First-principles data

RbTlS4 (P1)
functional: HSE
computed band gap: 2.47 eV

RbGeH2 (C2)
functional: HSE
computed band gap: 2.72 eV